Computed values

Formula & Case & Method & Remark & +1/0 trap level above the valence band edge of 4H-SiC [eV] \\
\hline
O vacancy with added 2 H near the interface of nitrided SiO2 on the polar faces of 4H-SiC & 0.9 Å into the amorphous SiO2 from interface 1, the Si face, (0001), of 4H-SiC against nitrided SiO2 & TASK & one site in one model; one charge is only metastable; the same calculation in HSE06 missed its lab check & -0.95 \\